Formula  Symmetry  System  Functional  Remark  Result  expt.
ZrTiSnS$_6$ (zirconium titanium tin sulfide)  R3  -  HSE06+D3  -  lattice parameter a 6.196 Å; lattice parameter c 18.04 Å; ρ$_{calc}$ 3.739 g/cm³; average distance from each atom to its closest neighbor 2.461 Å  -
MnIrCoAl  P4/nmm  -  HSE  doubtful: it includes the strain energy of another functional's geometry  configurational energy (F$\bar{4}$3m ordering taken as zero) -10.63 meV per atom  -
Co-Pd compound CoPd  Pmma  +1.5% biaxial strain in the (001) plane  rMS-RPBEl  -  magnetic moment 1.16 μB/atom  unstrained CoPd (Fm-3m): saturation moment per atom = 1.16 μB (extrapolated to 0 K and infinite field, magnetic induction)
cation-ordered rock-salt lithium orthoniobate  -  -  r²SCAN  -  Voigt–Reuss–Hill shear modulus 64.73 GPa; VRH Young's modulus 161.0 GPa; c$_{11}$ 156.9 GPa; c$_{12}$ 78.41 GPa; c$_{44}$ 90.54 GPa  -